{"compound": "ordered ScIn0.5Al0.5O3", "space_group": "#146", "system": "+2% biaxial strain in the (0001) plane, other dimensions held", "method": "MACE-MPA-0 (machine-learned potential)", "E(ε) − E(0) [meV per atom]": 11.89, "average in-plane stress (tensile positive) [GPa]": 8.085}
{"compound": "ordered Sn0.5Ge0.5Se0.75Te0.25", "space_group": "#123", "method": "PET-OMAD-S (machine-learned potential)", "atomic volume [Å3/atom]": 25.2}
{"compound": "Li3Ge2", "space_group": "#127", "method": "DFT-PBE", "remark": "doubtful", "D(E) averaged from about 0.2 eV below to about 0.2 eV above EF [states/eV per atom]": 0.218}
{"compound": "ordered CdS0.5Te0.5", "space_group": "#160", "system": "+1% uniaxial strain along [1-100]", "method": "DFT-PBEsol", "a [Å]": 4.381, "unit-cell parameter c [Å]": 42.70, "mass per unit volume [g/cm^3]": 5.437, "average distance from each atom to its closest neighbor [Å]": 2.623, "shortest Cd–neighbor distance in the first coordination shell [Å]": 2.517, "longest Cd bond length in the first coordination shell [Å]": 2.811}
{"compound": "ordered W0.5Mo0.5N", "space_group": "#164", "system": "+2% biaxial strain in the (10-10) plane, other dimensions held", "method": "DFT-PBE", "D(E) averaged from about 0.2 eV below to about 0.2 eV above EF [states/eV per atom]": 0.470, "average Fermi velocity [10⁵ m/s]": 7.007}
{"compound": "NbCoAl2", "space_group": "#123", "system": "spins alternating (110) planes", "method": "DFT-PBEsol", "net spin moment [Bohr magnetons per atom]": 0.00}
{"compound": "6H-ZnS", "system": "started as P63mc (form 2)", "method": "DFT-PBEsol", "mass per unit volume [g/cm^3]": 4.210, "average distance from each atom to its closest neighbor [Å]": 2.319, "a [Å]": 3.786, "unit-cell parameter c [Å]": 18.58, "minimum nearest-neighbour distance for Zn [Å]": 2.318, "observed": "density 4.099 g/cm³ (6H), a = 3.82, c = 18.72 Å (6H)"}
{"compound": "SrTiGa4", "space_group": "#191", "method": "PET-OMat-S (machine-learned potential)", "atomic volume [Å3/atom]": 21.0}